Task: estimate the PBEsol result for tetragonal SrZnGeO4 [I-4].
Answer: ΔE_f -2.08 eV atom⁻¹